First-principles data

RuNiSi₂, thin (110)-oriented layer, about 8 Å thick, with V for the outermost Ru by r2SCAN+rVV10 → net moment 0.23 μB per atom
W₂MoN₃ in R32, no. 155, V_N× defect, 24-atom cell by DFT (PBEsol) → mean outward shift of the defect site's first shell of neighbours -0.021 Å, largest shift of a host atom 0.056 Å
CoNiCu in P3m1, no. 156 by DFT (PBE) → lattice constant a 2.504 Å, lattice constant c 6.207 Å, density 8.930 g/cm³, mean distance to the nearest neighbour 2.473 Å, shortest distance between two atoms 2.457 Å
GeSiN₂O in Cc, no. 9 by DFT (PBEsol) → shortest distance between two atoms 1.630 Å
Nb2WMo2 in R-3m by DFT (r2SCAN) → density of states within about 0.2 eV of the Fermi level 0.494 states/eV per atom
ordered W₀.₈₇₅Mo₀.₁₂₅ in P4̄m2, no. 115, V_Mo× defect, 32-atom cell by DFT (r2SCAN) → mean outward shift of the defect site's first shell of neighbours -0.032 Å, largest shift of a host atom 0.097 Å
Li2Zn2PAs in R3m, (11-20) surface, 8.3 Å film by hybrid DFT (HSE06) → computed band gap 1.94 eV
tin(II) oxide (SnO) in Pmn2₁, no. 31, under -0.5% of biaxial strain in the (010) plane by PBE+D3 → computed widest gap near the Fermi level 1.393 eV, computed gap between filled and empty levels 1.393 eV [expt.: unstrained SnO (P4/nmm): band gap = 0.7 eV (indirect, approximate)]
Mg₅CdO₆(100) in C2/m, no. 12, 9.2 Å film by DFT (PBE) → surface energy 2.16 J/m²
LaHg₂ in P6/mmm, no. 191, Oᵢ× defect, under -1% of biaxial strain in the (0001) plane, 36-atom cell, La-rich by WC (remark: doubtful: it includes the strain energy of another functional's geometry) → defect formation energy -3.43 eV
iron hemiboride (Fe₂B) in I4/mcm, no. 140 by DFT (PBE) (remark: doubtful: it includes the strain energy of another functional's geometry) → energy of formation -0.27 eV per atom [expt.: formation enthalpy = -71 kJ/mol]
MnFeO₂ in I4₁/amd, no. 141 by LDA (VWN) → net moment 2.10 μB per atom
CuSn₄(110) in Ccce, no. 68, 8.3 Å film by DFT (r2SCAN) → work function 4.16 eV
ordered Mg₀.₅Zn₀.₅Br₂ in P2/m, no. 10 by HSE06+D3(BJ) → computed smallest direct gap 4.688 eV
CuAu-ordered GaAlN2 in P-4m2, neutral Ga vacancy, 32-atom cell, from the pure elements by optB88-vdW (remark: doubtful: it includes the strain energy of another functional's geometry) → defect formation energy 7.04 eV
ordered AlP₀.₅As₀.₅ in R3m, no. 160 by DFT (PBE) → volume 22.2 Å³ per atom
Au₃In₂Sb(010) in C2/m, no. 12, 5.2 Å film by DFT (PBEsol) → surface energy 0.41 J/m²
4H-carborundum(101̄0), 10.7 Å film, hydrogen-capped by PW91 → ionization potential 5.07 eV
L12 NbCo₃(111) in Pm3̄m, no. 221, 4.1 Å film by DFT (PBEsol) → density of states within about 0.2 eV of the Fermi level 1.947 states/eV per atom
wurtzite magnesium selenide(112̄0), 6.3 Å film by HSE06@PBE → computed band gap 3.78 eV [expt.: bulk MgSe (zinc blende, F-43m): band gap = 4.05 eV (300 K)]
gamma-InSe in R3m, sheet, 3 layers by hybrid DFT (HSE06) → ionization potential 5.87 eV
aluminium nitride (AlN) in F4̄3m, no. 216, (110)-oriented surface, 7.7 Å film by SevenNet-0 (machine-learned potential) → surface energy 2.16 J/m²
GaAlO₃ in R3, no. 146, Pb_Ga defect (6-fold site), 1 in 8 by DFT (PBE) → net spin moment of the cell 0.924 μB, largest spin moment on one atom 0.252 μB
ordered InSb₀.₅As₀.₅ in P4̄m2, no. 115 by CHGNet 0.3.0 (machine-learned potential) → highest zone-centre vibration of the computed cell 135.8 cm⁻¹, energy of mixing from InAs and InSb in the F-43m structure 2.123 meV/atom